First-principles data

trigonal SrAl13Bi3Sb10Te (space group P3m1), temperature: 300 by r²SCAN -> mean lattice thermal conductivity with one isotope of each element at 300 K by the Boltzmann equation in r2SCAN 12.92 W/(m K), share of the heat-carrying phonons' scattering that is by four-phonon collisions at 300 K by the Boltzmann equation in r2SCAN 20.3 %, free path beyond which half of the heat is carried at 300 K by the Boltzmann equation in r2SCAN 90.5 nm
monoclinic ZnAlSiN3 (space group P2_1), temperature: 300 by r²SCAN -> mean lattice thermal conductivity with one isotope of each element at 300 K by the Boltzmann equation in r2SCAN 55.04 W/(m K), share of the heat-carrying phonons' scattering that is by four-phonon collisions at 300 K by the Boltzmann equation in r2SCAN 2.9 %, free path beyond which half of the heat is carried at 300 K by the Boltzmann equation in r2SCAN 734.0 nm
trigonal Mo2SiS6 (space group P-3m1), temperature: 300 by r²SCAN+rVV10 -> mean lattice thermal conductivity with one isotope of each element at 300 K by the Boltzmann equation in r2SCAN 57.42 W/(m K), share of the heat-carrying phonons' scattering that is by four-phonon collisions at 300 K by the Boltzmann equation in r2SCAN 2.0 %, free path beyond which half of the heat is carried at 300 K by the Boltzmann equation in r2SCAN 121.2 nm
trigonal GaSi3Se (space group P-3m1), temperature: 300 by r²SCAN+rVV10 -> mean lattice thermal conductivity with one isotope of each element at 300 K by the Boltzmann equation in r2SCAN 27.08 W/(m K), share of the heat-carrying phonons' scattering that is by four-phonon collisions at 300 K by the Boltzmann equation in r2SCAN 7.7 %, free path beyond which half of the heat is carried at 300 K by the Boltzmann equation in r2SCAN 101.5 nm
triclinic disilicon tritelluride (Si2Te3) (space group P1), temperature: 300 by r²SCAN+rVV10 -> mean lattice thermal conductivity with one isotope of each element at 300 K by the Boltzmann equation in r2SCAN 0.83 W/(m K), share of the heat-carrying phonons' scattering that is by four-phonon collisions at 300 K by the Boltzmann equation in r2SCAN 15.9 %, free path beyond which half of the heat is carried at 300 K by the Boltzmann equation in r2SCAN 36.0 nm
Rb3KGa4O8 (space group P212121), temperature: 300 by r²SCAN+rVV10 -> mean lattice thermal conductivity with one isotope of each element at 300 K by the Boltzmann equation in r2SCAN 1.05 W/(m K), share of the heat-carrying phonons' scattering that is by four-phonon collisions at 300 K by the Boltzmann equation in r2SCAN 25.8 %, free path beyond which half of the heat is carried at 300 K by the Boltzmann equation in r2SCAN 9.4 nm